Calculated properties

With DLPNO-CCSD(T)/CBS//B3LYP-D4 plus ωB97M-V/SMD solvation, we obtain for the aqueous reaction Si(OH)3-OH + H3O⁺ (acid hydrolysis of the Si-O bond) (2 additional explicit H₂O, etchant at 1 mol L⁻¹, associative reaction path) (remark: this method missed its lab check; probably too high, as the hydronium must stay beside the bond) an overall free-energy barrier ΔG‡ (25 °C, largest climb from the reactants or any earlier minimum) of 60.8 kJ/mol and a log10 of the pseudo-first-order Eyring rate constant per bond in s⁻¹ at 25 °C and 1 mol/L etchant of 2.1.
Calculations on the aqueous cleavage of the Si-O bond of Si(OH)3-OH by OH⁻ (1 further explicit water, etchant at 1 mol/L, associative path) with r2SCAN-D4/SMD//B3LYP-D4 (remark: this method missed its lab check; the change with temperature is unreliable; with so few waters the barrier may be far off) yield a log10 of the pseudo-first-order Eyring rate constant per bond in s⁻¹ at 80 °C and 1 mol/L etchant of 5.5.
With PBE0-D3(BJ)/SMD//B3LYP-D4, we obtain for the aqueous reaction in which water splits the Si-O bond of the Hf-silicate cluster SiF3-OHf(OH)3 (+3 explicit H2O, pure H2O, associative, not the lowest path found) (remark: this method missed its lab check; the metal has fewer neighbors than in many solids, so may react far more easily than its film; the metal may hold too few waters; forms with a further bridge, which can be much lower, were left out) an overall free-energy barrier ΔG‡ (25 °C, largest climb from the reactants or any earlier minimum) of 45.7 kJ/mol.
With r2SCAN on HSE06 geometries, we obtain for the (Be(Al)–H(i)) defect complex in wurtzite AlN (charge -1, spin 1/2, about Cs symmetry, nucleus: Al with 4 N at 1.90 to 1.92 Å and 1 H at 1.94 Å, 1.94 Å from the atom with the most spin, mean of 2 alike) (remark: this charge is never the stable one) a ²⁷Al CQ of 1.31 MHz and a N↑ − N↓ in the atom's Voronoi cell of 0.005 electrons.
Calculations on the reaction SiH3(NiPr2) → SiH3* + NiPr2* (dissociative adsorption) on bare GaAs(110) (1.35 nm² cell) with ωB97M-V//r2SCAN+rVV10 (remark: r2SCAN+rVV10 missed its lab check on barriers; a higher saddle may lie on the way) yield a surface reaction barrier from the adsorbed reactant, E_act of 1.38 eV, a relative energy of the transition state (zero = separated reactants) of 0.52 eV, a reverse reaction barrier of 0.99 eV and an energetic span of the reaction path (largest rise from any state to a later one) of 1.38 eV.
With HSE06 on r2SCAN geometries, we obtain for an H atom (neighbours Ga at 1.63 Å (which has 4 O), In at 2.06 Å (5 O); nearest O at 2.39 and 2.68 Å) at an O vacancy with one H 2.9 Å away (charge -1; as H on metal; the missing O was bonded to 2 In and 2 Ga; the metals nearest to the vacant site are Zn at 0.9 Å, In at 2.2 Å, In at 2.4 Å, Ga at 2.6 Å and Zn at 3.4 Å) in a-InGaZnO (In:Ga:Zn = 2:3:1) (remark: such values missed their lab check, which had only other elements; a learned potential made the glass; metals trap two of the electrons, and in HSE06 such forms are almost never as stable as charge +1) a ²H quadrupole coupling constant C_Q of 0.058 MHz and an asymmetry parameter η of the electric field gradient tensor of 0.41.
With DFT (r2SCAN), we obtain for an added Ir atom in a-Ga2O3 (charge state q = 0, arithmetic mean over cells) (remark: a learned potential made the glass) an atoms-in-molecules charge of Ir at the migration TS of 0.31 e, a total magnetisation at the diffusion saddle point of 1 μB, a NN distance of Ir (migration transition state, TS) of 1.93 angstrom and a transition-state strain energy of the glass matrix for migration of 5.21 eV.
With rev-vdW-DF2, we obtain for the transition state for diffusion of O into the stepped Rh(211) surface (most weakly bound O adatom at a coverage of 9.9 atoms/nm² (7 per cell), the rest remaining adsorbed, between its most stable surface site and its most stable subsurface site within 2.15 Å of the surface) (remark: the saddle leads to a state with another adatom moved) a maximum host-atom displacement induced by all O atoms in the cell of 1.00 angstrom and a host-lattice strain energy per cell due to all O atoms of 3.73 eV.
With PBEsol on HSE06 geometries, we obtain for the point defect W(C) in cubic diamond (C) (charge -1, spin 1/2, about D2d symmetry, nucleus: C with 4 C at 1.53 to 1.55 Å, 4.38 Å from the atom with the most spin, mean of 4 alike) an A_iso(¹³C) of 4.99 MHz, a dipolar ¹³C hyperfine coupling constant T (A∥ = a_iso + 2T) of 0.26 MHz and a N↑ − N↓ in the atom's Voronoi cell of 0.001 electrons.
With DFT (r2SCAN), we obtain for the V_Zr–O complex in hexagonal ZrB2 [P6/mmm, hexagonal] (O adjacent to 2 B) (remark: not checked against measurements) a ZPE-uncorrected E_bind(O_i–vacancy) with attraction taken as positive of 1.68 eV and an interstitial O–vacancy binding energy including zero-point energy (positive = attractive) of 1.71 eV.
Calculations on the reaction Si-C + H2S → Si-SH + H-C of one molecule with one Si-C bond in organosilicate glass (SiCOH) with 25% of its bridges as Si-CH2-Si (Si32C16O48H32 model) (lowest among the bonds of this kind examined) with PBE0-D3(BJ) on r2SCAN+rVV10 geometries (remark: barely checked against measurements; the glass is a bond-switching model; probably about 0.2 eV too low, to judge by coupled cluster on molecules) yield a TS energy (relative to the isolated molecule and bare glass) of 1.79 eV.
Calculations on Hf impurity in hexagonal NbSi2 [P6222, hexagonal] (chemical potentials bounded by the elemental phases or spontaneous vacancy formation, competing compounds not considered) with DFT (r2SCAN) (remark: this method missed its lab check; this route is in doubt) yield an equilibrium activation energy for diffusion by the Nb vacancy mechanism, relative to its most stable site (Nb-rich limit) of 8.75 eV and an equilibrium activation energy for diffusion by the Nb vacancy mechanism, relative to its most stable site (Si-rich limit) of 7.14 eV.
With rev-vdW-DF2, we obtain for the reaction SiH3CH3* → SiH2CH3* + H* on Si-terminated tetragonal MoSi2(112) precovered with 6.5 CH3 per nm² (1.24 nm² cell) (remark: this method missed its lab check on clean surfaces' barriers; the layer has a lower arrangement that the search missed; the barrier may be far too high, as the path may not begin at the reactant's lowest pose; the surface itself rearranges; counts from the reactant's rearranged layer; the top may be too high, as its layer is in a higher form than the reactant's; may include a further rebuilding of the surface; the barrier may be far too high, as the top wasn't joined to the reactant; no saddle, as the path falls straight to the products) a maximum energy along the proposed reaction path, relative to the gas-phase reactant of 0.46 eV.
Calculations on the gas-phase protolysis SiH(N(CH3)2)3 + HI → SiHI(N(CH3)2)2 + HN(CH3)2 with ωB97M-V//ωB97X-D3(BJ) yield an Eckart κ(T) for the highest transition state at T = 100 °C of 1, an Eckart κ(T) for the highest transition state at T = 200 °C of 1, an Eckart κ(T) for the highest transition state at T = 300 °C of 1 and an Eckart κ(T) for the highest transition state at T = 400 °C of 1.
Calculations on the band of the skeletal bend at C bonded to O and Ru (mixed with the skeletal bend at Ru bonded to six C and O; the 2nd highest in wavenumber of 3 such; 2 modes per cell) at the reacting site after the step Ru(dmbd)(CO)3 → Ru(dmbd)(CO)2* + CO (dmbd = 2,3-dimethylbutadiene) on hydroxylated α-Al2O3(0001) surface with 15.3 bridging OH groups per nm² (supercell cross-section 1.4 nm²) with rev-vdW-DF2 (remark: not checked against measurements; the product may have lower forms; less sure, as it couples to atoms that were held) yield an infrared band strength per cell for out-of-plane polarisation of 0.2 km/mol.
Calculations on the (Si(Ge)–Y(Ge)) defect complex in hexagonal GeO2 (charge -1, C1 symmetry, atom: the defect's Si, with 4 O as neighbours) with DFT (r2SCAN) (remark: the structure may be metastable in r2SCAN) yield a highest local vibrational mode (LVM) frequency with only this atom allowed to move of 725 cm⁻¹, a second-highest vibrational wavenumber from the single-atom partial Hessian (all other atoms frozen) of 644 cm⁻¹ and an Einstein wavenumber along the softest principal axis (all other atoms fixed) of 620 cm⁻¹.